DFT results

WC predicts that tetragonal Sc4AsTe4 in I4/m, no. 87 has a calculated band-gap energy of 0.00 eV.

MGGAC predicts that the (110) surface of Nb2WMo in F-43m (6.8 Å film) has a calculated band-gap energy of 0.00 eV.

PBEsol gives a (010)-oriented monoclinic MgCdTe2 surface in Cm, no. 8 (9.2 Å slab) a calculated band-gap energy of 1.97 eV.

HSE06 predicts that a (100) film of ZrTiAg (about 9 Å thick, with Li for the outermost Ag) has a calculated band-gap energy of 0.00 eV.

HSE06 gives a (110)-oriented cubic LaPt surface in Fm-3m, no. 225 (12.6 Å slab) a calculated band-gap energy of 0.00 eV. Experiment gives bulk LaPt (Cmcm) a band gap of 0 eV (a metal, no gap).

HSE06 gives CaTiF6 in Fm-3m a calculated band-gap energy of 7.07 eV.

HSE06 gives the (110) surface of IrPdSi2 in P21/m (8.8 Å film) a calculated band-gap energy of 0.00 eV.

r2SCAN predicts that a (100)-oriented tetragonal NbMoO4 surface in I-4m2, no. 119 (7.9 Å slab) has a calculated band-gap energy of 0.00 eV.

TASK predicts that W2Mo3S9Se in Cm has a calculated band-gap energy of 1.16 eV.

rVV10 predicts that a (0001) surface slab of MgGa2 (t ≈ 10 Å, outermost Ga atoms replaced with Sn) has a calculated band-gap energy of 0.00 eV.

HSE06 gives a (010)-oriented monoclinic MgAgInSe3 surface in Cm, no. 8 (8.5 Å slab) a calculated band-gap energy of 2.40 eV.

optB88-vdW predicts that the (11-20) surface of Sc3HfSn2C2 in P3m1 (8.3 Å film) has a calculated band-gap energy of 0.00 eV.

r2SCAN gives rhombohedral ScPdCu3Ni in R3m, no. 160 a calculated band-gap energy of 0.00 eV.

MS-B86bl predicts that a sheet of HfSnSSe3 in Pm (3 layers) has a calculated band-gap energy of 0.00 eV.

HISS predicts that cubic ScAu2Zn in Fm-3m, no. 225 has a calculated band-gap energy of 0.00 eV.

PBEsol gives a (10-11)-oriented rhombohedral Ta2Nb5Co6 surface in R-3m, no. 166 (4.2 Å slab) a calculated band-gap energy of 0.00 eV.

HSE06 predicts that a (110)-oriented cubic ScAuZnAl surface in F-43m, no. 216 (9.1 Å slab) has a calculated band-gap energy of 0.00 eV.

r2SCAN predicts that the (010) surface of InAl2As3 in Pmn21 (12.4 Å film) has a calculated band-gap energy of 1.35 eV.

HSE06 predicts that rhombohedral MgPdF6 in R-3, no. 148 has a calculated band-gap energy of 4.17 eV.

r2SCAN gives a (110)-oriented tetragonal Y5PtZn4 surface in P4/mmm, no. 123 (5.0 Å slab) a calculated band-gap energy of 0.00 eV.

HSE06 gives a (11-20)-oriented rhombohedral OsTlO3 surface in R-3, no. 148 (10.7 Å slab) (remark: doubtful: the gap is so narrow that the bands may be crossed or inverted) a calculated band-gap energy of 0.11 eV.

r2SCAN+rVV10 predicts that a (110)-oriented tetragonal Nb4VMn5 surface in P4/mmm, no. 123 (4.2 Å slab) (remark: doubtful) has a calculated band-gap energy of 0.00 eV.

vdW-DF3-opt2 gives monoclinic Au2Cu2Al3InTe8 in C2, no. 5 a calculated band-gap energy of 0.43 eV.

HISS predicts that tetragonal CdHg2Zn2Se5 in I-4m2, no. 119 has a calculated band-gap energy of 1.28 eV.